First-principles data

Q: What does LAK on r²SCAN geometries give for an O atom (neighbours Zn at 1.86 Å (which has 4 O), Zn at 1.95 Å (4 O), In at 2.02 Å (5 O); 2.81 Å from the defect) at an O vacancy holding one H (charge -1; as H on metal; the missing O was bonded to 1 Ga and 3 Zn; nearest metals Zn at 1.7 Å, Ga at 2.1 Å, Zn at 2.5 Å, Zn at 2.8 Å and In at 2.8 Å) in amorphous In-Ga-Zn oxide (In:Ga:Zn = 2:1:2) (remark: such values missed their lab check; a learned potential made the glass; it may ionize in a larger cell; metals trap two of the electrons, and in HSE06 such forms are almost never as stable as charge +1; the sign means little, as η is near 1)?
A: The ¹⁷O quadrupole coupling C_Q (eQV_zz/h) is 3.14 MHz and the quadrupole asymmetry parameter η is 0.95.

Q: What does r2SCAN meta-GGA give for Ca-substituted m-phase Hf0.75Zr0.25O2 (P21/c) with a Ca cation fraction of 6.25% and a compensating O-vacancy fraction of 3.12% (zero pressure, one Hf23Zr7Ca2O62 SQS) (remark: not checked against measurements)?
A: The tr(ε_∞)/3 is 4.49.

Q: What does rev-vdW-DF2//r²SCAN+rVV10 give for the reaction Ga* + 3 F* + 2 Ga(NMe2)3(g) → Ga vacancy + 3 GaF(NMe2)2(g) at a top Ga atom (originally bonded to 6 F) on six-coordinated surface site of GaF3(01-12) (2.01 nm² supercell) (remark: r2SCAN+rVV10 missed its lab check on which materials etch)?
A: The overall reaction energy per atom removed is 2.92 eV.

Q: What does r²SCAN+rVV10 give for a shorted capacitor of tetragonal (P42/nmc) HfO2 (100) between Rh(110) electrodes (8 cation planes thick, clamped to the polar phase's lattice, pseudocubic indices, fourfold axis in the plane along the polar phase's long axis, fcc Rh strained to fit the film, abrupt single-domain model, at the narrower of its two interfaces) (remark: not checked against measurements; the film reconstructed here)?
A: The d_int (last cation plane of the film to first plane of the electrode) is 2.71 angstrom, the rumpling of the electrode's first atomic plane is 0.31 angstrom, the σ_Bader (electrode half next to the interface) is 0.02 e/nm², the mean Bader charge on the outermost oxygen atoms of the film is -1.20 e and the maximum O–cation rumpling at the film's termination (positive for O outward) is 1.01 angstrom.

Q: What does RPBE give for B transport along the (10-13)/[1-210] symmetric tilt grain boundary in hexagonal close-packed Ru (remark: the same calculation in r2SCAN missed its lab check)?
A: The relative stability of substitutional B (energy above the lowest-energy B state there) is 2.01 eV and the relative stability of the B interstitial (energy above the lowest-energy B state there) is 0.00 eV.

Task: estimate the harmonic transition-state theory on optB88-vdW//rev-vdW-DF2 result for the reaction Al(hfac)(CH3)* → Al(hfac)* + CH3* on Al/Cu-terminated η2-CuAl(001) (axes b < c < a) (hfac: hexafluoroacetylacetonate) (remark: the same calculation in rev-vdW-DF2 missed its lab check on barriers).
Answer: base-10 logarithm of the forward reaction rate constant in s⁻¹ at 200 °C -0.7, base-10 logarithm of the forward reaction rate constant in s⁻¹ at 300 °C 1.6, base-10 logarithm of the forward reaction rate constant in s⁻¹ at 400 °C 3.2 and log10 of the backward rate constant in site⁻¹ s⁻¹ at 300 °C and unit coverages 6.6

Q: What does r²SCAN+rVV10 give for the reaction Si-O + H2 → Si-H + H-O of one molecule with one Si-O bond in Si4O5N2 with an amorphous structure (at one 1.65 Å bond picked for a low transition state and for a low product, with the attacked Si bonded to 2 O and 2 N, and the leaving O to 2 Si at an angle of 91° to the bond, at the transition state) (remark: a learned potential made the glass; other bonds change too)?
A: The wavenumber of the imaginary mode with the remaining glass immobilised is 1108 cm-1, the r(Si_attacked–O_leaving) is 1.86 angstrom, the Si···H separation of the attacked centre and the guest molecule's attacking atom is 1.66 angstrom, the internuclear distance r between the attacking and transferred H atoms of the molecule is 0.99 angstrom and the O(leaving)–H(transferred) distance is 1.29 angstrom.

Q: What does r²SCAN+rVV10 give for a single Sn adatom on bare CoSi2(111), ending in a Si-Co-Si trilayer (unreacted with the surface) (remark: this method missed its lab check)?
A: The adatom binding energy E_b, free-atom reference (positive = bound) is 4.63 eV.

Q: What does DFT-LDA give for Al-doped, O-deficient tetragonal ZrO2 (P42/nmc) with Al on 12.5% of cation sites and compensating vacancies on 3.12% of O sites (epitaxially strained to the (001) plane of the polar phase at +2% biaxial strain, in its own lowest-energy orientation, single Zr28Al4O62 SQS) (remark: not checked against measurements; the tetragonal cell is distorted, and is tetragonal only on average)?
A: The shortest axis of the pseudocubic unit cell is 4.958 angstrom, the intermediate pseudocubic lattice parameter is 5.084 angstrom and the length of the longest pseudocubic cell edge is 5.273 angstrom.

Task: estimate the r²SCAN on PBEsol geometries result for a random distribution of Zr on the Si sublattice of orthorhombic nickel monosilicide [Pnma] (c = 6.2/100 per lattice site, or 12% relative to Si sites only) (remark: many defects may have changed form on relaxing; a cell changed shape, which a film might not allow).
Answer: Fermi-level DOS per atom 0.32 states/(eV atom)

Task: estimate the DD-PBE0 on HSE06 geometries result for Si substituting for Hf complexed with Si substituting for Hf (Si_{Hf}–Si_{Hf}) in m-hafnia (charge +1, spin 1/2, about C1 symmetry, nucleus: O with 3 Hf at 2.02 to 2.17 Å, 4.8 Å from the atom with the most spin) (remark: the sign means little, as η is near 1).
Answer: nuclear quadrupole coupling constant of ¹⁷O -0.60 MHz

Q: What does HSE06 at r²SCAN's lattice give for Mg substituting for In complexed with Si substituting for In (Mg_{In}–Si_{In}) in bixbyite indium(III) oxide [Ia-3] (charge 0, C1 symmetry, local vibrational mode: the 3rd highest of 6 found about its light atoms) (remark: its lab check passed, but had no case like this; the structure may be metastable in r2SCAN; further local modes may be missing)?
A: The vibrational frequency in the harmonic approximation is 752 cm-1.